{"formula": "ZrGe2SiO8", "sg": "C2", "xc": "HSE06@PBE", "theoretical minimum vertical band gap [eV]": 6.319}
{"formula": "tungsten hexachloride", "sg": "Im-3m", "xc": "GW (G₀W₀@PBE)", "theoretical minimum vertical band gap [eV]": 4.063}
{"formula": "Al2ScInN4", "sg": "P2/m", "xc": "GW (G₀W₀@PBEsol)", "theoretical minimum vertical band gap [eV]": 3.203}
{"formula": "Ga4SeS3", "sg": "P3m1", "case": "+2.4% uniaxial strain along [1-100]", "xc": "GLLB-SC", "theoretical minimum vertical band gap [eV]": 2.016}
{"formula": "BaSrO2", "sg": "R-3m", "case": "-1.5% biaxial strain in the (0001) plane", "xc": "WC", "theoretical minimum vertical band gap [eV]": 2.557}
{"formula": "InAl3N4", "sg": "P3m1", "case": "at 6 GPa", "xc": "GW (G₀W₀@PBE)", "theoretical minimum vertical band gap [eV]": 2.688}
{"formula": "InGaS2", "case": "sheet", "xc": "PBE+D3(BJ)", "theoretical minimum vertical band gap [eV]": 2.110}
{"formula": "CdV2O6", "sg": "Fm-3m", "case": "at 5 GPa", "xc": "LDA", "remark": "doubtful: the gap is so narrow that the bands may be crossed or inverted", "theoretical minimum vertical band gap [eV]": 0.028}
{"formula": "In2SeS", "sg": "P6_3mc", "xc": "HSE06@PBE", "theoretical minimum vertical band gap [eV]": 1.222}
{"formula": "Ti2N2O", "sg": "Cmc2_1", "case": "-3% biaxial strain in the (100) plane", "xc": "PBE0", "theoretical minimum vertical band gap [eV]": 4.134}
{"formula": "HfSSe", "sg": "P3m1", "case": "at 2 GPa", "xc": "PBE0", "theoretical minimum vertical band gap [eV]": 3.068}
{"formula": "ScInN2", "sg": "P-6m2", "case": "+2.4% uniaxial strain along [0001]", "xc": "r²SCANh", "theoretical minimum vertical band gap [eV]": 1.629}
{"formula": "GeSi5", "sg": "P3m1", "xc": "HSE06@PBE", "theoretical minimum vertical band gap [eV]": 1.994}
{"formula": "TiSi2O6", "sg": "C222", "xc": "HSEsol", "theoretical minimum vertical band gap [eV]": 6.065}
{"formula": "HfSiO4", "sg": "Fmmm", "case": "-2.4% uniaxial strain along [010]", "xc": "r2SCAN", "theoretical minimum vertical band gap [eV]": 4.886}
{"formula": "indium(III) iodide", "case": "sheet", "xc": "r2SCAN", "theoretical minimum vertical band gap [eV]": 2.318}
{"formula": "GaAlN2", "sg": "P3m1", "case": "-1% uniaxial strain along [0001]", "xc": "HSE06@PBE", "theoretical minimum vertical band gap [eV]": 4.198}
{"formula": "Ge2SbScTe5", "sg": "P3m1", "case": "+2% uniaxial strain along [1-100], other dimensions held", "xc": "HSE06", "theoretical minimum vertical band gap [eV]": 0.687}
{"formula": "molybdenum diselenide", "case": "sheet, on the lattice of MoS2", "xc": "HSE06@PBE", "theoretical minimum vertical band gap [eV]": 2.589}
{"formula": "ZnGaPS", "sg": "R3m", "case": "-1.5% biaxial strain in the (0001) plane, other dimensions held", "xc": "HSE06@PBE", "theoretical minimum vertical band gap [eV]": 2.864}
{"formula": "CaZnCl4", "sg": "P2/m", "xc": "HSE06@PBE", "theoretical minimum vertical band gap [eV]": 5.159}
{"formula": "GaAlS3", "sg": "R-3c", "xc": "HSE06@PBE", "theoretical minimum vertical band gap [eV]": 2.470}
{"formula": "alpha-rhombohedral boron", "xc": "GW (G₀W₀@PBE)", "theoretical minimum vertical band gap [eV]": 2.416, "experiment": "B (amorphous): smallest direct gap 2.08 eV (298 K, onset of direct absorption, tentative assignment, 0.37 um film, optical absorption)"}
{"formula": "double perovskite strontium aluminum tantalate", "xc": "revTPSS", "theoretical minimum vertical band gap [eV]": 3.650}
{"formula": "Sr2TiN2Br2", "sg": "I4/mmm", "xc": "r²SCANh", "theoretical minimum vertical band gap [eV]": 1.194}
{"formula": "LiAgCl2", "sg": "Pmn2_1", "xc": "PBE", "theoretical minimum vertical band gap [eV]": 2.387}
{"formula": "vacancy-ordered double perovskite cesium hexachlorotitanate", "xc": "GW (G₀W₀@PBEsol)", "theoretical minimum vertical band gap [eV]": 4.977}
{"formula": "zirconia", "sg": "P4_2/nmc", "case": "+2% biaxial strain in the (110) plane, other dimensions held", "xc": "GW (G₀W₀@PBE)", "theoretical minimum vertical band gap [eV]": 5.512, "experiment": "ZrO2 (tetragonal, P42/nmc): smallest direct gap 5.87 eV (film, nanostructure, 5 nm layers in Al2O3 nanolaminate, Al2O3 absorption subtracted, optical transmission and reflection)"}
{"formula": "RbMnSb", "sg": "P4/nmm", "xc": "r2SCAN", "theoretical minimum vertical band gap [eV]": 1.197}
{"formula": "bismuth oxyselenide", "sg": "I4/mmm", "case": "at 1.5 GPa", "xc": "PBE", "theoretical minimum vertical band gap [eV]": 1.391}
{"formula": "ZnPtF6", "sg": "R-3m", "xc": "GLLB-SC", "theoretical minimum vertical band gap [eV]": 4.434}
{"formula": "InAlN2", "sg": "P3m1", "case": "on the lattice of GaAlN2", "xc": "HSE06", "theoretical minimum vertical band gap [eV]": 2.784, "experiment": "Al0.5In0.5N (alloy, wurtzite, P63mc): optical gap 2.56 eV (film, sputtered on sapphire, degenerate n-type 10^20-10^21 cm-3, Burstein-Moss shifted)"}